[DFT-PBEsol] polar orthorhombic (Pca21) ZrO2 with Ga on 6.25% of the cation sites and compensating vacancies on 1.56% of the O sites, clamped to the polar phase's (111) plane at 0% biaxial strain, in its own lowest orientation, one quasi-random Zr30Ga2O63 cell (remark: not checked against measurements): shortest lattice parameter of the pseudocubic cell = 5.039 Å, median of the three pseudocubic lattice parameters = 5.060 Å, longest pseudocubic lattice parameter = 5.250 Å